Simulation summary

[r2SCAN+rVV10//rev-vdW-DF2] Ir(CH₂CHCH₂)₃* → Ir(CH₂CHCH₂)₂(CH₂CHCH)* + H* on Ir(211) already carrying 7.7 × 10¹⁴ CO/cm², 1.82 nm² cell (remark: the same calculation in rev-vdW-DF2 missed its lab check on clean surfaces' barriers): forward activation barrier from the adsorbed reactant = 0.75 eV, transition-state destabilisation relative to the clean surface, both energies referenced to the gas (positive = less stable) = 3.79 eV
[r2SCAN+rVV10 with HSE06 band edges] rock-salt PbSe (space group Fm-3m), interstitial Cr (remark: a lower state may be missing; a further charge may be stable; this method missed its lab check): minimum stable charge state = 0.00 e
[RPBE] NiAl (space group Pm3̄m, cubic), in shear on (110) along [1-10], other stresses relaxed: true shear stress at a shear strain of 21% = 5.44 GPa, true shear stress at a shear strain of 24.5% = 6.35 GPa, true shear stress at a shear strain of 28% = 7.24 GPa, true shear stress at a shear strain of 31.5% = 8.35 GPa, true shear stress at a shear strain of 35% = 9.79 GPa, true shear stress at a shear strain of 38.5% = 11.5 GPa
[r2SCAN+rVV10] (011̄2) surface of α-AlF₃ at its hexacoordinate site, ligand transfer F* + TiCl4 → Cl* + TiFCl3, which hands Cl to a top Al atom (originally bonded to 6 F; already with 2 Cl in place of as many F), 1.92 nm² cell: zero-point vibrational energy correction to the adsorption energy before reaction = 0.04 eV
[r2SCAN] zinc segregated at the Mo(110)∥Si-terminated 3C-SiC(111) coincidence interface, one solute atom per 0.84 nm², matched at 6:5 surface cells, rotated by 19.5°, SiC strained by 2.3% and 0.2% (remark: not checked against measurements; an idealized interface, with no sites tried inside the SiC): E_seg^FS, solute from a bulk substitutional site in Mo to the Mo fracture surface (negative = binding) = -1.33 eV
[r2SCAN+rVV10] Si(111):H with one H on every atop site, gain peak (mostly the umbrella of CH3 bonded to Si) in the infrared difference spectrum (after less before, reacting groups only, field normal to the surface, 20 cm-1 line width) of the step Si-H* + SiMe3(NMe2) → Si-SiMe3* + HNMe2, 1.2 nm² cell (remark: not checked against measurements; the product may have lower forms): height-matched single-line IR intensity gained per simulation cell = 3.1 km/mol
[HSE06] HfZrO₄ (space group Pc, monoclinic), C-for-O substitution neighboring a Ti-for-Hf substitution, polar orthorhombic phase, Hf and Zr in alternate (001) planes, charge -1, spin 1/2, on the O site with 2 Hf and 1 Zr at a mean 2.11 Å, about C1 symmetry, nucleus: Zr with 6 O at 2.03 to 2.32 Å and 1 C at 2.27 Å, 2.27 Å from the atom with the most spin (remark: hardly checked against measurements for such a metal; this charge is never the stable one; the isotropic part is numerically unsure by about 3 MHz; the isotropic part lacks core polarization): isotropic hyperfine parameter a for zirconium-91 = -0.94 MHz
[PBEsol on HSE06 geometries] beta-Ga₂O₃ (space group C2/m, monoclinic), N-for-O substitution neighboring a Zn-for-Ga substitution, charge +2, spin 1, on the Ga site with 4 O at a mean 1.84 Å and the O site with 3 Ga at a mean 1.91 Å, about C1 symmetry, nucleus: Ga with 4 O at 1.78 to 2.05 Å, 2.77 Å from the atom with the most spin (remark: the ground state is unsure): C_Q(⁶⁹Ga) = 66.8 MHz, integrated spin magnetization in the atom's Voronoi volume = 0.023 electrons
[r2SCAN on r2SCAN+rVV10 geometries] bare bixbyite In2O3(111), surface O atom (bonded to H and 3 In; 0.1 Å above the adsorbate-free surface's top heavy atom) beside reacted H2S (split into SH (on In) and H (on O)), coverage 0.56 per nm² (remark: other products may be lower): ground-state q_Bader(O) = -1.32 e, Bader charge of O with the core hole (hole charge included) = -0.85 e
[HSE06 on r2SCAN+rVV10 geometries] barium and molybdenum co-doped ZrO₂, monoclinic P21/c polymorph, 3.12% and 3.12% of cation sites respectively, stress-free, one quasi-random Zr30BaMoO64 cell (remark: not checked against measurements): energy above the polar orthorhombic phase (Pca2_1) = -42.4 meV per formula unit
[r2SCAN+rVV10] OH-terminated α-cristobalite SiO₂(101) with 4.9 OH nm⁻² as single silanols, reaction Ge-O-H* + SiH3(NiPr2) → Ge-O-SiH3* + HNiPr2 (next cycle's ligand exchange; following O-H* + GeCl4 → O-GeCl3* + HCl and then O-GeCl3* + H2O → O-GeCl2(OH)* + HCl and then O-GeCl2(OH)* + H2O → O-GeCl(OH)2* + HCl and then O-GeCl(OH)2* + H2O → O-Ge(OH)3* + HCl; the grafted Ge is bonded to one O of the surface), 1.63 nm² cell: change in outward dipole moment per cell from the pre-reaction to the post-reaction surface (any gaseous product removed) = 0.07 e Å
[ωB97X-D3(BJ)] the gas-phase protolysis Sn(CH3)3I + HI → Sn(CH3)2I2 + CH4: singlet TS entropy relative to isolated reactants (T = 298 K, p = 1 bar) = -150.5 J/(mol K), ZPE contribution to ΔH‡ relative to the separated reactants on the singlet surface = 2.4 kJ mol⁻¹